Computed values

Compound, Space group, System, Functional, Remark, Result
cobalt(IV) oxide (CoO2), R-3m, -, vdW-DF2, -, density of states within about 0.4 eV of the Fermi level 0.947 states/eV per atom; spin polarisation near the Fermi level -49.45 %; largest spin moment on one atom 0.627 μB
Zn3Ni3Pt3ZrHf2, Imm2, -, r2SCAN, -, density of states within about 0.4 eV of the Fermi level 0.579 states/eV per atom; highest zone-centre vibration of the computed cell 212.0 cm⁻¹
dimanganese boride (Mn2B), I4/mcm, -, r2SCAN, -, density of states within about 0.4 eV of the Fermi level 0.920 states/eV per atom
In2CuSc3, P4/mmm, -, HSE06, -, density of states within about 0.4 eV of the Fermi level 0.464 states/eV per atom; spin polarisation near the Fermi level 9.85 %; largest spin moment on one atom 0.326 μB
Y2La4Pd3Pt3, I4/mmm, -, LDA, -, density of states within about 0.4 eV of the Fermi level 0.786 states/eV per atom
CGe3Si8, P3m1, -, HSE06, -, density of states within about 0.4 eV of the Fermi level 0.023 states/eV per atom
Pt4SiGe, Imma, -, HSE06, -, density of states within about 0.4 eV of the Fermi level 0.199 states/eV per atom
MnCr3Al2B4, Cm, -, r2SCAN, -, density of states within about 0.4 eV of the Fermi level 0.390 states/eV per atom; shear modulus (Hill average) 200.9 GPa; Young's modulus (Hill average) 474.7 GPa; highest zone-centre vibration of the computed cell 907.2 cm⁻¹; energy of mixing from Mn2AlB2 and Cr2AlB2 in the Cmmm structure -10.25 meV/atom; Poisson's ratio (Hill average) 0.181
ordered NiMo0.5W0.5Ge2Si2, C222, using the Ti2MoWGe4Si4 cell parameters, r2SCAN, -, density of states within about 0.4 eV of the Fermi level 0.633 states/eV per atom
Sc2NS, R-3m, -, GAM, -, density of states within about 0.4 eV of the Fermi level 0.345 states/eV per atom
TiNb5W2Al4, I4mm, -, PBEsol, -, density of states within about 0.4 eV of the Fermi level 0.753 states/eV per atom
Ta2ZrB, C2/m, -, HSE12s, -, density of states within about 0.4 eV of the Fermi level 0.545 states/eV per atom
Ti4TaHf, C2/m, -, HSE06, -, density of states within about 0.4 eV of the Fermi level 0.772 states/eV per atom
Sn3WS6Te2, P3m1, using the WMo3S6Te2 cell parameters, optB86b-vdW, doubtful, density of states within about 0.4 eV of the Fermi level 0.313 states/eV per atom
GaTi3B, Cmcm, -, PBEsol, -, density of states within about 0.4 eV of the Fermi level 0.794 states/eV per atom; shear modulus (Hill average) 78.18 GPa; Young's modulus (Hill average) 196.9 GPa; highest zone-centre vibration of the computed cell 629.3 cm⁻¹; Poisson's ratio (Hill average) 0.259; longitudinal speed of sound in a polycrystal 6.822 km/s
Ti10CdIn, C2/m, -, LDA, -, density of states within about 0.4 eV of the Fermi level 1.303 states/eV per atom
NiRhHgMg3, C2, -, r2SCAN, -, density of states within about 0.4 eV of the Fermi level 0.416 states/eV per atom; shear modulus (Hill average) 28.54 GPa; Young's modulus (Hill average) 72.35 GPa; highest zone-centre vibration of the computed cell 318.5 cm⁻¹; energy of mixing from Mg4RhNi and Hg4RhNi in the I422 structure -35.27 meV/atom; Poisson's ratio (Hill average) 0.267
Cu4Zr6TiSc, I4mm, +2.4% equibiaxial strain in (001), LDA, -, density of states within about 0.4 eV of the Fermi level 0.807 states/eV per atom
Mg2NbO3, C2/m, -, HSE06, -, density of states within about 0.4 eV of the Fermi level 0.253 states/eV per atom
Al9NbTi2, Fmmm, -, r2SCAN, -, density of states within about 0.4 eV of the Fermi level 0.335 states/eV per atom; highest zone-centre vibration of the computed cell 383.0 cm⁻¹; energy of mixing from TiAl3 and NbAl3 in the I4/mmm structure 0.079 meV/atom
NiPt2Cu2Ga, P2/m, -, HSEsol, -, density of states within about 0.4 eV of the Fermi level 0.283 states/eV per atom; energy of mixing from Ni3Cu2Ga and Pt3Cu2Ga in the Cmmm structure -25.52 meV/atom
titanium monosulphide (TiS), P-6m2, -, LDA, -, density of states within about 0.4 eV of the Fermi level 0.372 states/eV per atom
In3Zr4Hf2Mg3, P-1, -, PBEsol, -, density of states within about 0.4 eV of the Fermi level 0.816 states/eV per atom; highest zone-centre vibration of the computed cell 274.8 cm⁻¹; energy of mixing from MgZr2In and MgHf2In in the P4/mmm structure -2.027 meV/atom
CaCo2B2N, I4/mmm, -, r2SCAN, -, density of states within about 0.4 eV of the Fermi level 0.469 states/eV per atom; spin polarisation near the Fermi level -58.83 %; largest spin moment on one atom 0.675 μB